Computed values

At the PBEsol+DMFT level, the cobalt hafnium silicide Co$_{2}$Hf$_{3}$Si$_{4}$ (C2/m) shows a largest paramagnetic-state d-shell local moment at long times of 0.202 μ_B and an instantaneous d-shell moment (maximum over sites) of 1.363 μ_B. According to PBEsol+DMFT, MoFe2Al (Fm-3m) (remark: not the ground state) has a largest paramagnetic-state d-shell local moment at long times of 0.594 μ_B, an instantaneous d-shell moment (maximum over sites) of 1.782 μ_B and a quasiparticle mass enhancement of 1.847. At the PBEsol+DMFT level, intermetallic Co$_{3}$Pd$_{2}$ (P$\bar{6}$m2) shows a largest paramagnetic-state d-shell local moment at long times of 1.799 μ_B and an instantaneous d-shell moment (maximum over sites) of 1.983 μ_B. According to PBEsol+DMFT, Al substituting for Si (11-fold site) in Ni2Si (P-62m) (1 in 9) has a largest paramagnetic-state d-shell local moment at long times of 0.049 μ_B and an instantaneous d-shell moment (maximum over sites) of 0.979 μ_B. At the PBEsol+DMFT level, cubic BaFeO$_{3}$ (Pm$\bar{3}$m) shows a largest paramagnetic-state d-shell local moment at long times of 3.812 μ_B and an instantaneous d-shell moment (maximum over sites) of 3.967 μ_B. At the PBEsol+DMFT level, the manganese bismuth niobium oxide MnBiNbO$_{5}$ (P1) shows a largest paramagnetic-state d-shell local moment at long times of 4.836 μ_B and an instantaneous d-shell moment (maximum over sites) of 4.853 μ_B. At the PBEsol+DMFT level, intermetallic CaNi$_{3}$ (R$\bar{3}$m) shows a largest paramagnetic-state d-shell local moment at long times of 0.249 μ_B, an instantaneous d-shell moment (maximum over sites) of 0.983 μ_B and a quasiparticle mass enhancement of 1.937. At the PBEsol+DMFT level, Fe-site Ru in yttrium niobium iron silicide Y$_{2}$NbFeSi$_{2}$ (P$\bar{4}$m2) (1-in-4 replacement) shows a largest paramagnetic-state d-shell local moment at long times of 1.496 μ_B and an instantaneous d-shell moment (maximum over sites) of 2.228 μ_B. At the PBEsol+DMFT level, intermetallic Fe$_{8}$Ga (I4/mmm) shows a largest paramagnetic-state d-shell local moment at long times of 2.048 μ_B and an instantaneous d-shell moment (maximum over sites) of 2.486 μ_B. According to PBEsol+DMFT, Cu-site Au in intermetallic TaCo$_{4}$Cu (F$\bar{4}$3m) (1-in-4 replacement) has a largest paramagnetic-state d-shell local moment at long times of 0.457 μ_B and an instantaneous d-shell moment (maximum over sites) of 1.502 μ_B. According to PBEsol+DMFT, Ca substituting for Nd in NdNi2P2 (I4/mmm) (1 in 5) has a largest paramagnetic-state d-shell local moment at long times of 0.045 μ_B and an instantaneous d-shell moment (maximum over sites) of 0.973 μ_B. At the PBEsol+DMFT level, intermetallic SmRh (Pm$\bar{3}$m) shows a largest paramagnetic-state d-shell local moment at long times of 0.073 μ_B, an instantaneous d-shell moment (maximum over sites) of 1.194 μ_B and a quasiparticle mass enhancement of 1.100. According to PBEsol+DMFT, Mo2Ir5Pt (Amm2) has a largest paramagnetic-state d-shell local moment at long times of 0.099 μ_B and an instantaneous d-shell moment (maximum over sites) of 1.764 μ_B. According to PBEsol+DMFT, intermetallic Ru$_{3}$Co$_{3}$Ni$_{2}$Al$_{4}$(100) (P2/m) (6.1 Å thick) has a largest paramagnetic-state d-shell local moment at long times of 0.879 μ_B, an instantaneous d-shell moment (maximum over sites) of 1.543 μ_B and a quasiparticle mass enhancement of 1.992. At the PBEsol+DMFT level, Pd substituting for Ni (site 2 of 2) in CoPt4Ni2Cu (P4mm) (25% Pd) shows a largest paramagnetic-state d-shell local moment at long times of 1.391 μ_B and an instantaneous d-shell moment (maximum over sites) of 1.846 μ_B. At the PBEsol+DMFT level, intermetallic Y$_{4}$FeZn$_{3}$ (P4/mmm) shows a largest paramagnetic-state d-shell local moment at long times of 1.769 μ_B and an instantaneous d-shell moment (maximum over sites) of 2.295 μ_B. At the PBEsol+DMFT level, LiCoPO$_{4}$ (C2/c) shows a largest paramagnetic-state d-shell local moment at long times of 2.885 μ_B and an instantaneous d-shell moment (maximum over sites) of 2.905 μ_B. At the PBEsol+DMFT level, the (110) surface of Ti4MoBi (C2/m) (12.9 Å film) shows a largest paramagnetic-state d-shell local moment at long times of 0.407 μ_B, an instantaneous d-shell moment (maximum over sites) of 1.769 μ_B and a quasiparticle mass enhancement of 1.227. According to PBEsol+DMFT, intermetallic Ni$_{2}$Cu$_{3}$Ag$_{3}$Al$_{2}$ (Pm) has a largest paramagnetic-state d-shell local moment at long times of 0.403 μ_B, an instantaneous d-shell moment (maximum over sites) of 1.025 μ_B and a quasiparticle mass enhancement of 1.980. At the PBEsol+DMFT level, Mn-site Fe in intermetallic MnNi$_{7}$ (Fm$\bar{3}$m) (1-in-4 replacement) shows a largest paramagnetic-state d-shell local moment at long times of 3.567 μ_B and an instantaneous d-shell moment (maximum over sites) of 3.719 μ_B. According to PBEsol+DMFT, intermetallic FeBi$_{2}$(101) (I4/mcm) (10.9 Å thick) has a largest paramagnetic-state d-shell local moment at long times of 2.283 μ_B and an instantaneous d-shell moment (maximum over sites) of 2.552 μ_B. According to PBEsol+DMFT, a (10$\bar{1}$0) slab of nickel zinc germanide Ni$_{6}$Zn$_{2}$Ge (P$\bar{6}$2m) (11.7 Å thick) has a largest paramagnetic-state d-shell local moment at long times of 0.278 μ_B, an instantaneous d-shell moment (maximum over sites) of 1.000 μ_B and a quasiparticle mass enhancement of 1.707. At the PBEsol+DMFT level, SrRuPF (P4/nmm) shows a largest paramagnetic-state d-shell local moment at long times of 0.079 μ_B, an instantaneous d-shell moment (maximum over sites) of 1.415 μ_B and a quasiparticle mass enhancement of 1.095. At the PBEsol+DMFT level, Si-site Fe in iridium silicide Ir$_{2}$Si (Pnma) (1-in-8 replacement) shows a largest paramagnetic-state d-shell local moment at long times of 2.584 μ_B and an instantaneous d-shell moment (maximum over sites) of 2.815 μ_B. According to PBEsol+DMFT, beta-MoB2 (R-3m) has a largest paramagnetic-state d-shell local moment at long times of 0.095 μ_B and an instantaneous d-shell moment (maximum over sites) of 1.721 μ_B. At the PBEsol+DMFT level, the magnesium copper oxide MgCu$_{2}$O$_{4}$ (Imma) shows a largest paramagnetic-state d-shell local moment at long times of 0.520 μ_B and an instantaneous d-shell moment (maximum over sites) of 1.004 μ_B. At the PBEsol+DMFT level, the palladium nickel indium antimonide PdNi$_{2}$InSb (P3m1) shows a largest paramagnetic-state d-shell local moment at long times of 0.096 μ_B, an instantaneous d-shell moment (maximum over sites) of 0.982 μ_B and a quasiparticle mass enhancement of 1.284. At the PBEsol+DMFT level, TiCu4 (I4/m) shows a largest paramagnetic-state d-shell local moment at long times of 0.236 μ_B, an instantaneous d-shell moment (maximum over sites) of 1.687 μ_B and a quasiparticle mass enhancement of 1.189. At the PBEsol+DMFT level, Mn5Co6Si (Immm) shows a largest paramagnetic-state d-shell local moment at long times of 3.234 μ_B and an instantaneous d-shell moment (maximum over sites) of 3.462 μ_B. According to PBEsol+DMFT, intermetallic MnNi$_{2}$Zn (Fm$\bar{3}$m) has a largest paramagnetic-state d-shell local moment at long times of 3.508 μ_B and an instantaneous d-shell moment (maximum over sites) of 3.655 μ_B. At the PBEsol+DMFT level, ZrSc3Co8Al4 (Pm-3m) shows a largest paramagnetic-state d-shell local moment at long times of 0.240 μ_B, an instantaneous d-shell moment (maximum over sites) of 1.398 μ_B and a quasiparticle mass enhancement of 1.545. At the PBEsol+DMFT level, SrCoSeO$_{6}$ (P312) shows a largest paramagnetic-state d-shell local moment at long times of 0.977 μ_B and an instantaneous d-shell moment (maximum over sites) of 1.537 μ_B.